DFT results

When HfNbCN (space group P3m1, #156) is calculated with PBEsol, the mean density of states in a window of roughly ±0.2 eV centred on EF is 0.174 states/eV per atom and the mean Fermi velocity ⟨vF⟩ is 4.756 10⁵ m/s.
When PtNiSi2 (space group Pmn21, #31) (+2% [100] uniaxial strain, lateral dimensions fixed) is calculated with PBEsol, the mean density of states in a window of roughly ±0.2 eV centred on EF is 0.278 states/eV per atom, the E_strained − E_unstrained is 4.029 meV per atom and the longitudinal stress in uniaxial tension (+) or compression (−) is 4.835 GPa.
When WAlN2 (space group P3m1, #156) ((0001)-plane biaxial strain: +2.4%, cell clamped out of plane) is calculated with AM05, the mean density of states in a window of roughly ±0.2 eV centred on EF is 0.703 states/eV per atom, the mean Fermi velocity ⟨vF⟩ is 2.370 10⁵ m/s, the E_strained − E_unstrained is 20.09 meV per atom and the average of the two in-plane principal stresses (tension taken as positive) is 11.79 GPa.
We ran PBE on Ti2NbHfSi4 (space group Pmm2, #25) (with the lattice vectors of Ti2NbVSi4) and found that its mean density of states in a window of roughly ±0.2 eV centred on EF is 0.513 states/eV per atom.
When an isolated sheet of ordered Ta0.75Nb0.25S2 (biaxial in-plane strain ε = +3%) is calculated with PBEsol, the mean density of states in a window of roughly ±0.2 eV centred on EF is 0.731 states/eV per atom, the E_strained − E_unstrained is 25.89 meV per atom and the mean in-plane stress (σxx + σyy)/2 (negative in compression) is 4.290 N/m.
When gallium-I ((001) in-plane biaxial strain of -1.5%) is calculated with BLYP, the mean density of states in a window of roughly ±0.2 eV centred on EF is 0.257 states/eV per atom, the E_strained − E_unstrained is 2.337 meV per atom and the average of the two in-plane principal stresses (tension taken as positive) is -1.048 GPa.
When Cu2ZrP2 (space group P-3m1, #164) ((0001)-plane biaxial strain: +1.6%, cell clamped out of plane) is calculated with LDA, the mean density of states in a window of roughly ±0.2 eV centred on EF is 0.136 states/eV per atom, the E_strained − E_unstrained is 8.135 meV per atom and the average of the two in-plane principal stresses (tension taken as positive) is 5.334 GPa.
When RhCo4Ag (space group P-6) (+1.5% biaxial strain in the (10-10) plane) is calculated with PBE, the mean density of states in a window of roughly ±0.2 eV centred on EF is 0.879 states/eV per atom, the spin polarization P close to the Fermi level is -69.34 %, the largest single-site spin moment (m_max) is 1.810 μ_B, the E_strained − E_unstrained is 5.101 meV per atom and the average of the two in-plane principal stresses (tension taken as positive) is 4.318 GPa.